Calculated properties

Compound & Space group & Theory & Volume [Å³/atom] \\
\hline
rhombohedral AlInO$_{3}$ & R3c & DFT (LDA) & 10.0 \\
orthorhombic ordered Ta$_{0.5}$Nb$_{0.5}$ & Cmmm & MACE-MPA-0 (machine-learned potential) & 18.3 \\
monoclinic Ba$_{2}$Si$_{6}$Sr & C2/m & DFT-PBEsol & 23.9 \\
cubic CsKS & F-43m & PET-OMAD-S (machine-learned potential) & 38.4 \\